HIrS₂ [No. 156]; DFT (r2SCAN); m_h* (harmonic average over directions) 0.842 m_0